First-principles data

Calculations on BH2N(C(CH3)(NCH3))(CH3) adsorbed on Rh(111) with rev-vdW-DF2 yield a shortest bond from adsorbate B to surface Rh of 2.10 Å, a shortest bond from adsorbate H to surface Rh of 1.70 Å, a shortest bond from adsorbate N to surface Rh of 2.08 Å, a longest B-H bond length within the adsorbate of 1.40 Å, a B-N bond length within the adsorbate of 1.51 Å and a longest N-C bond length within the adsorbate of 1.48 Å.